PBEsol predicts that Mg2Ti4CN (space group P-3m1) has a D(E) averaged from about 0.2 eV below to about 0.2 eV above EF of 0.709 states/eV per atom, a Voigt–Reuss–Hill shear modulus of 61.76 GPa, a Hill-averaged Young's modulus of 155.5 GPa, an elastic modulus C11 of 246.9 GPa, an elastic modulus C12 of 74.85 GPa and an elastic modulus C13 of 33.88 GPa.